First-principles data

Formula & Functional & Reaction enthalpy at 298 K [kJ/mol] \\
\hline
gas-phase reaction Zn(C$_2$H$_5$)(NH$_2$) + NH$_3$ → Zn(NH$_2$)$_2$ + C$_2$H$_6$ & CCSD(T)//ωB97X-D3(BJ) & -39.3 \\